Formula	Space group	Method	Remark	ΔH_mix relative to SiO2 (P41212) and GeO2 (P41212) [meV per atom]
ordered Si0.25Ge0.75O2	C2	PBE+D3	doubtful: it includes the strain energy of another functional's geometry	6.884